DFT results

r2SCAN+rVV10 gives La2IrCl (R-3m) an absolute value of eQV_zz/h at the chlorine nucleus of 0.382 MHz and a highest NQR transition frequency for Cl of 0.191 MHz. r2SCAN gives BaAg3Ga (Fmm2) an absolute value of eQV_zz/h at the gallium nucleus of 4.58 MHz and a highest NQR transition frequency for Ga of 2.30 MHz. r2SCAN+rVV10 gives K2PdBr4F2 (C2/m) an absolute value of eQV_zz/h at the bromine nucleus of 401 MHz, a highest NQR transition frequency for Br of 201 MHz, an electric field gradient Vzz at F of 21.5 ×10²¹ V/m² and an EFG asymmetry parameter η at the F site of 0.01. r2SCAN predicts that K2Na3Pb (R-3m) has an absolute value of eQV_zz/h at the sodium nucleus of 3.38 MHz, a highest NQR transition frequency for Na of 1.70 MHz, an electric field gradient Vzz at Pb of 12.3 ×10²¹ V/m² and an EFG asymmetry parameter η at the Pb site of 0.00. r2SCAN+rVV10 gives LaCuBi2 (P4/nmm) an absolute value of eQV_zz/h at the copper nucleus of 0.389 MHz and a highest NQR transition frequency for Cu of 0.195 MHz. r2SCAN predicts that CsBF4 (cesium tetrafluoroborate) (Pnma) has an absolute value of eQV_zz/h at the boron nucleus of 0.117 MHz and a highest NQR transition frequency for B of 0.064 MHz. r2SCAN+rVV10 gives C13H8BrN3O (P-1) an absolute value of eQV_zz/h at the bromine nucleus of 657 MHz and a highest NQR transition frequency for Br of 329 MHz. r2SCAN gives La2IrPdCu (P4/nmm) an absolute value of eQV_zz/h at the copper nucleus of 8.96 MHz and a highest NQR transition frequency for Cu of 4.48 MHz. r2SCAN gives Ti2TaRu (P4/mmm) an absolute value of eQV_zz/h at the tantalum nucleus of 458 MHz, a highest NQR transition frequency for Ta of 98.1 MHz, an electric field gradient Vzz at Ru of -0.26 ×10²¹ V/m², an EFG asymmetry parameter η at the Ru site of 0.00, an absolute value of eQV_zz/h at the ruthenium nucleus of 2.90 MHz and a highest NQR transition frequency for Ru of 0.870 MHz. r2SCAN+rVV10 predicts that C14H14Br2NbO4 (C2/c) has an absolute value of eQV_zz/h at the bromine nucleus of 218 MHz and a highest NQR transition frequency for Br of 110 MHz. r2SCAN+U predicts that NaCrSi2O6 (C2/c) has an absolute value of eQV_zz/h at the chromium nucleus of 2.78 MHz, a highest NQR transition frequency for Cr of 1.39 MHz, an electric field gradient Vzz at Si of -3.15 ×10²¹ V/m² and an EFG asymmetry parameter η at the Si site of 0.20. r2SCAN predicts that CaNi (Cmcm) has an absolute value of eQV_zz/h at the nickel nucleus of 10.9 MHz and a highest NQR transition frequency for Ni of 5.46 MHz. r2SCAN predicts that CaMnRhAs2 (I-4m2) has an absolute value of eQV_zz/h at the arsenic nucleus of 92.9 MHz and a highest NQR transition frequency for As of 48.2 MHz. r2SCAN gives Ba2Zn2In (Cmmm) an absolute value of eQV_zz/h at the zinc nucleus of 15.2 MHz, a highest NQR transition frequency for Zn of 4.24 MHz, an electric field gradient Vzz at In of -2.05 ×10²¹ V/m², an EFG asymmetry parameter η at the In site of 0.23, an absolute value of eQV_zz/h at the indium nucleus of 38.3 MHz and a highest NQR transition frequency for In of 6.36 MHz. r2SCAN predicts that SrMgCuSn2 (I-4m2) has an absolute value of eQV_zz/h at the magnesium nucleus of 3.76 MHz, a highest NQR transition frequency for Mg of 1.13 MHz, an electric field gradient Vzz at Cu of -0.81 ×10²¹ V/m², an EFG asymmetry parameter η at the Cu site of 0.00, an absolute value of eQV_zz/h at the copper nucleus of 4.31 MHz and a highest NQR transition frequency for Cu of 2.16 MHz. r2SCAN+U predicts that KMgNiAtO6 (P312) has an absolute value of eQV_zz/h at the magnesium nucleus of 5.27 MHz, a highest NQR transition frequency for Mg of 1.58 MHz, an electric field gradient Vzz at Ni of -0.103 ×10²¹ V/m², an EFG asymmetry parameter η at the Ni site of 0.17, an absolute value of eQV_zz/h at the nickel nucleus of 0.405 MHz and a highest NQR transition frequency for Ni of 0.204 MHz. r2SCAN+U gives Ba4CaMo3O12 (Immm) an absolute value of eQV_zz/h at the calcium nucleus of 2.44 MHz and a highest NQR transition frequency for Ca of 0.509 MHz. r2SCAN gives ScPd4Cu (C2/m) an absolute value of eQV_zz/h at the copper nucleus of 20.8 MHz and a highest NQR transition frequency for Cu of 10.9 MHz. r2SCAN gives VO(AsO4) (vanadyl arsenate) (Pnma) an absolute value of eQV_zz/h at the arsenic nucleus of 22.2 MHz and a highest NQR transition frequency for As of 12.6 MHz. r2SCAN predicts that Sr2Pd6SiB (R-3m) has an absolute value of eQV_zz/h at the palladium nucleus of 127 MHz, a highest NQR transition frequency for Pd of 37.7 MHz, an electric field gradient Vzz at Si of -6.05 ×10²¹ V/m², an EFG asymmetry parameter η at the Si site of 0.00, an electric field gradient Vzz at B of 0.13 ×10²¹ V/m² and an EFG asymmetry parameter η at the B site of 0.00. r2SCAN gives Ba2PdZn3Sn4 (P-4m2) an absolute value of eQV_zz/h at the palladium nucleus of 5.47 MHz and a highest NQR transition frequency for Pd of 1.64 MHz. r2SCAN gives LaGd(PO4)2 (I-4m2) an absolute value of eQV_zz/h at the gadolinium nucleus of 341 MHz and a highest NQR transition frequency for Gd of 171 MHz. r2SCAN gives CaPd4 (I4/m) an absolute value of eQV_zz/h at the palladium nucleus of 65.8 MHz and a highest NQR transition frequency for Pd of 19.7 MHz. r2SCAN predicts that Li2U3V2O15 (I41/amd) has an absolute value of eQV_zz/h at the vanadium nucleus of 5.42 MHz and a highest NQR transition frequency for V of 1.14 MHz.